Li3Co2VO6 [C2/m, #12] was studied in SevenNet-l3i5 (machine-learned potential), where its lowest ω_opt(Γ) (< 0 if imaginary) equals 129.6 cm⁻¹. Au2NaClBr2 [P3m1, #156] (under 1 GPa) was studied in PBE+D4, where its volume equals 22.8 A^3/atom. Within r2SCAN+rVV10, Ti4C3N [Pm-3m, #221] is found to have a N(E) within ~0.2 eV of EF of 0.198 states/eV per atom. Within LDA, Mg3Bi [Pm-3m, #221] (at the lattice parameters of Mg3Sb) is found to have a bulk modulus of 61 GPa. CsLaMoO5 [P4/nmm] was studied in AM05, where its computed min. direct gap equals 3.165 eV. In experiments on unstrained Bi0.5Na0.5TiO3 (alloy, perovskite, rhombohedral, R3c), the static permittivity is 705 (ceramic, 298 K, at 100 kHz, 95% dense, LCR meter). NaBiTi2O6 [R3, #146] (uniaxial strain ∥ [0001]: +1.6%) was studied in PBEsol, where its static dielectric constant κ equals 68.4. Au2BiGaO4 [P-3m1] was studied in HSE06@PBE, where its computed E_gap equals 0.97 eV. Within MACE-MPA-0 (machine-learned potential), K3NaTe2O6 [P-3] (-3.6% biaxial strain in the (0001) plane) is found to have a strain-induced change in total energy of 13.05 meV per atom and a mean in-plane stress (negative in compression) of -3.201 GPa.